Simulation summary

- HfZr2GeO8 (I-42m): HSE06 Zr₃GeO₈–Hf₃GeO₈ mixing energy (I-42m endmembers as reference) -2.037 meV per atom
- ordered InP₀.₅As₀.₅ (C2/m): r2SCAN ρ 5.085 g/cm3, average nearest-neighbor distance 2.458 Å, lattice parameter along the a axis 14.30 Å, lattice parameter b 4.236 Å, lattice constant c 7.341 Å, conventional-cell β 99.81 degrees